AlMg2CuSe4 [I-42m, no. 121] by DFT-HSE06 => computed min. direct gap 2.72 eV, density ρ 3.91 g cm⁻³, formation energy ΔE_cp relative to the most competing phases 13 meV per atom